Calculated properties

Ti3TaN (Pm-3m, #221), neutral v(Ta), supercell size: 40 atoms / r2SCAN+D3(BJ) / N(E) within ~0.4 eV of E_F: 0.661 states/eV per atom
Ba5V5O14 (P-3m1, #164), F(O) (2-fold site), 1/14 substitution / r2SCAN meta-GGA / N(E) within ~0.4 eV of E_F: 0.305 states/eV per atom / spin polarization near E_F: 97.79 % / net spin magnetisation per cell: 8 Bohr magnetons / maximum site-projected spin moment: 1.784 Bohr magnetons
TiFe2Ir (F-43m, #216), Au(Ir), 1/8 substitution / GGA-PBEsol / N(E) within ~0.4 eV of E_F: 0.628 states/eV per atom / spin polarization near E_F: -25.11 % / net spin magnetisation per cell: 37.6 Bohr magnetons / maximum site-projected spin moment: 2.878 Bohr magnetons
Mg2Pt9Sb (P4/mmm, #123), neutral v(Pt) (site 2 of 4), supercell size: 24 atoms / GGA-PBEsol / N(E) within ~0.4 eV of E_F: 0.604 states/eV per atom
PtAu5Sn6Sb6 (P1, #1), distant pair / OFR2 (remark: doubtful) / N(E) within ~0.4 eV of E_F: 0.495 states/eV per atom
Y2CoNiB2N2 (P-4m2), neutral B-on-N antisite, 32-atom cell / GGA-PBEsol / N(E) within ~0.4 eV of E_F: 0.287 states/eV per atom
Sc3Pd4Ag (R-3m), Co substituting for Pd (next to 3 Ag, 6 Pd and 5 Sc), 1 in 16 / r2SCAN meta-GGA / N(E) within ~0.4 eV of E_F: 0.585 states/eV per atom
PdSe (P4_2/m, #84) / GGA-PBEsol / N(E) within ~0.4 eV of E_F: 0.362 states/eV per atom
La4AlSbSeS (P-1, #2) / HSE12s / N(E) within ~0.4 eV of E_F: 0.401 states/eV per atom
Ca7Sn2GeN2 (Cmmm, #65) / r2SCAN meta-GGA / N(E) within ~0.4 eV of E_F: 0.166 states/eV per atom
Sc3Ni2Ga (P4/mmm, #123), Cu(Ni), 1/8 substitution / HSE06 hybrid DFT / N(E) within ~0.4 eV of E_F: 0.465 states/eV per atom
Sr2CaPt6PdB2 (P-1, #2), neutral v(Pt), supercell size: 36 atoms / HSE06 hybrid DFT / N(E) within ~0.4 eV of E_F: 0.189 states/eV per atom
Sc5AsSe4 (Immm) / HSE06 hybrid DFT / N(E) within ~0.4 eV of E_F: 0.449 states/eV per atom
RuNi5Al6 (Cmmm, #65) / OFR2 / N(E) within ~0.4 eV of E_F: 0.469 states/eV per atom
SrZn5 (P6/mmm, #191) / HSE06 hybrid DFT / N(E) within ~0.4 eV of E_F: 0.326 states/eV per atom
ordered Ta1.5Nb0.5TiC3 (P3m1, #156) / AM05 / N(E) within ~0.4 eV of E_F: 0.323 states/eV per atom
FePtPdNi5 (P4/mmm, #123), Co(Ni) (next to 4 Fe and 8 Ni), 1/20 substitution / GGA-PBEsol / N(E) within ~0.4 eV of E_F: 1.174 states/eV per atom / spin polarization near E_F: -43.01 % / net spin magnetisation per cell: 26.68 Bohr magnetons / maximum site-projected spin moment: 2.845 Bohr magnetons
Pd5BiSe2, In(Bi) in a sheet, 1/4 substitution / HSE06 hybrid DFT / N(E) within ~0.4 eV of E_F: 0.365 states/eV per atom
Sc2CoAl3 (P63/mmc) / HSE12s / N(E) within ~0.4 eV of E_F: 0.383 states/eV per atom
Ti2MoC2Si (P3m1) / GGA-PBEsol / N(E) within ~0.4 eV of E_F: 0.401 states/eV per atom
Nb2IrAl3 (P6_3/mmc, #194) / r2SCAN+SOC / N(E) within ~0.4 eV of E_F: 0.507 states/eV per atom
Ti2IrCo (R-3m, #166), Au(Co), 1/8 substitution / DFT-LDA / N(E) within ~0.4 eV of E_F: 1.086 states/eV per atom / spin polarization near E_F: 0.45 % / net spin magnetisation per cell: 0.571 Bohr magnetons / maximum site-projected spin moment: 0.970 Bohr magnetons
WRh3 (P6_3/mmc, #194), Ga(W), 8.33% Ga substitution / TASK / N(E) within ~0.4 eV of E_F: 0.652 states/eV per atom
CoPd2Ni2 (I4/mmm), neutral H interstitial, 25-atom cell / GGA-PBEsol / N(E) within ~0.4 eV of E_F: 1.277 states/eV per atom / spin polarization near E_F: -62.40 % / net spin magnetisation per cell: 18.76 Bohr magnetons / maximum site-projected spin moment: 1.945 Bohr magnetons